| formula | symmetry | system | method | remark | result | experimental value |
|---|---|---|---|---|---|---|
| Ir5Ru | Cmmm, No. 65 | (001) biaxial strain, ε = +2% | DFT (r2SCAN) | - | frequency of the lowest Γ-point optical mode (negative values denote imaginary frequencies) 103.6 cm⁻¹ | - |
| AlGa2P2As | I-4m2, No. 119 | - | DFT (PBEsol) | - | atomic volume 21.0 A^3/atom | - |
| GaSc2N3 | C2/m, No. 12 | - | GW (G₀W₀@PBE) | - | calculated minimum direct energy gap 2.046 eV | - |
| CuAu7 | Fm-3m, No. 225 | - | vdW-DF3-opt1 | without LO-TO splitting | maximum zone-center phonon frequency (no LO-TO splitting) 166 cm⁻¹ | - |
| PdSrSb | P-6m2, No. 187 | - | DFT-LDA | - | atomic volume 25.4 A^3/atom | - |
| chalcopyrite GaCuTe2 | I-42d, No. 122 | - | DD-PBE0 | - | calculated energy gap 0.86 eV | band gap = 1.23 eV (chalcopyrite) |
| CaBaOTe | P63mc, No. 186 | - | SevenNet-0 (machine-learned potential) | - | atomic volume 31.8 A^3/atom | - |
| CuScSi | P63/mmc, No. 194 | (0001)-plane biaxial strain: +1.6%, cell clamped out of plane | rSCAN | - | calculated energy gap 0.00 eV | - |